Calculated properties

Q: What does LDA give for a Pd1 Pt1 Si2(010) slab (Pmc2_1) (17.8-Å-thick slab)?
A: The average nearest-neighbor distance is 2.387 Å, the geometric slab thickness excluding atomic radii is 16.54 Å and the smallest interatomic separation is 2.347 Å.

Q: What does PBEsol give for a Ge2 Se3 Sn1(010) slab (Cm) (4.0-Å-thick slab)?
A: The average nearest-neighbor distance is 2.593 Å, the geometric slab thickness excluding atomic radii is 1.907 Å and the smallest interatomic separation is 2.548 Å.

Task: estimate the PBEsol result for the (10-10) surface of ScInN2 (R-3m) (5.6 Å film).
Answer: average nearest-neighbor distance 2.083 Å, geometric slab thickness excluding atomic radii 4.411 Å and smallest interatomic separation 1.994 Å

Task: estimate the PBE result for a Ga1 Hf1 Rh1(10-10) slab (P-62m) (6.3-Å-thick slab).
Answer: average nearest-neighbor distance 2.625 Å, geometric slab thickness excluding atomic radii 4.523 Å and smallest interatomic separation 2.551 Å

Task: estimate the PBEsol result for an Al1 B2 N2 P1(100) slab (Imm2) (7.7-Å-thick slab).
Answer: average nearest-neighbor distance 1.546 Å, geometric slab thickness excluding atomic radii 8.855 Å and smallest interatomic separation 1.327 Å

Task: estimate the PBE result for an ordered PbS0.8Se0.2(010) slab (C2/m) (6.4-Å-thick slab).
Answer: average nearest-neighbor distance 2.746 Å, geometric slab thickness excluding atomic radii 4.436 Å and smallest interatomic separation 2.546 Å

Task: estimate the PBEsol result for a Hf1 N1(10-10) slab (P6_3/mmc) (5.4-Å-thick slab).
Answer: average nearest-neighbor distance 2.160 Å, geometric slab thickness excluding atomic radii 3.985 Å and smallest interatomic separation 2.140 Å

Task: estimate the PBEsol result for an O8 Ti3 Zn2(0001) slab (R-3m) (14.1-Å-thick slab).
Answer: average nearest-neighbor distance 1.932 Å, geometric slab thickness excluding atomic radii 11.97 Å and smallest interatomic separation 1.882 Å

Task: estimate the PBEsol result for a Pt1 Si2 Ta1(100) slab (Pmn2_1) (3.5-Å-thick slab).
Answer: average nearest-neighbor distance 2.402 Å, geometric slab thickness excluding atomic radii 1.850 Å and smallest interatomic separation 2.375 Å

Task: estimate the PBEsol result for a (001) surface slab of Ni1 Si1 (≈11 Å thick, Ni → Co substitution at the outermost Ni sites).
Answer: average nearest-neighbor distance 2.247 Å, thickness between the outermost atoms 9.380 Å and substituent–host NN distance in the slab 2.211 Å

Task: estimate the PBEsol result for the (100) surface of tetragonal BaNi2As2 (I4/mmm) (4.1 Å film).
Answer: average nearest-neighbor distance 2.433 Å, geometric slab thickness excluding atomic radii 3.010 Å and smallest interatomic separation 2.263 Å

Q: What does PBE give for a (100) surface slab of Ga3 Ta2 (≈10-Å-thick layer, film plane {310} in the underlying cubic frame, outermost Ga exchanged for In)?
A: The average nearest-neighbor distance is 2.756 Å, the thickness between the outermost atoms is 9.445 Å and the substituent–host NN distance in the slab is 2.933 Å.

Q: What does PBE give for the (11-20) surface of AgCuCl2 (P3m1) (5.9 Å film)?
A: The average nearest-neighbor distance is 2.326 Å, the geometric slab thickness excluding atomic radii is 4.502 Å and the smallest interatomic separation is 2.237 Å.

Q: What does PBEsol give for the (001) surface of FeSe2 (Pa-3) (5.7 Å film) (remark: doubtful)?
A: The average nearest-neighbor distance is 2.289 Å, the geometric slab thickness excluding atomic radii is 4.185 Å and the smallest interatomic separation is 2.285 Å.

Q: What does PBEsol give for a C1 W1 Zr1(11-20) slab (P3m1) (6.2-Å-thick slab)?
A: The average nearest-neighbor distance is 2.092 Å, the geometric slab thickness excluding atomic radii is 4.886 Å and the smallest interatomic separation is 1.985 Å.

Q: What does PBE give for the (001) face of guanajuatite (Bi2Se3) (11.4-Å-thick slab)?
A: The average nearest-neighbor distance is 2.735 Å, the geometric slab thickness excluding atomic radii is 10.78 Å and the smallest interatomic separation is 2.710 Å.

Task: estimate the LDA result for the (0001) surface of GaP (R-3m) (18.9 Å film).
Answer: average nearest-neighbor distance 2.292 Å, geometric slab thickness excluding atomic radii 16.56 Å and smallest interatomic separation 2.211 Å

Q: What does PBE give for the (11-20) surface of CaMg2Bi2 (P-3m1) (4.8 Å film)?
A: The average nearest-neighbor distance is 2.968 Å, the geometric slab thickness excluding atomic radii is 2.917 Å and the smallest interatomic separation is 2.907 Å.

Q: What does PBEsol give for the (001) face of TiO2(B) (C2/m) (12.5-Å-thick slab)?
A: The average nearest-neighbor distance is 1.851 Å, the geometric slab thickness excluding atomic radii is 10.87 Å and the smallest interatomic separation is 1.776 Å.

Task: estimate the r2SCAN result for the (100) surface of Rb2SiBrI5 (I4mm) (11.8 Å film).
Answer: average nearest-neighbor distance 2.866 Å, geometric slab thickness excluding atomic radii 11.72 Å and smallest interatomic separation 2.399 Å

Q: What does PBE give for a CsCl-type TaW(110) slab (6.9-Å-thick slab)?
A: The average nearest-neighbor distance is 2.776 Å, the geometric slab thickness excluding atomic radii is 4.533 Å and the smallest interatomic separation is 2.766 Å.

Task: estimate the PBEsol result for a Ga1 In1 O4 Zn1(11-20) slab (R3m) (5.0-Å-thick slab).
Answer: average nearest-neighbor distance 1.936 Å, geometric slab thickness excluding atomic radii 3.555 Å and smallest interatomic separation 1.839 Å

Task: estimate the r2SCAN result for a C1 N2 Nb1 Zr2(010) slab (Imm2) (4.5-Å-thick slab).
Answer: average nearest-neighbor distance 2.169 Å, geometric slab thickness excluding atomic radii 2.327 Å and smallest interatomic separation 2.085 Å

Task: estimate the PBEsol result for an In2 Zn1(101) slab (I4/mcm) (8.4-Å-thick slab).
Answer: average nearest-neighbor distance 2.796 Å, geometric slab thickness excluding atomic radii 7.114 Å and smallest interatomic separation 2.662 Å